Calculated properties

- InPd3Ba2 (#166), neutral In-on-Ba antisite, 24-atom host supercell: GGA-PBEsol density of states within about 0.4 eV of the Fermi energy 0.484 states/eV per atom
- Ga2ZrHf5O2 (#38): HSE density of states within about 0.4 eV of the Fermi energy 0.397 states/eV per atom, mixing energy relative to Zr3GaO and Hf3GaO in the Cmcm structure 1.999 meV per atom